DFT results

the RPA on a reaction (on r2SCAN's orbitals) predicts that fcc NbH<sub>2</sub> (reaction: emptying_H2) has a mean energy to give off all its H2 by the RPA of 0.61 eV per molecule.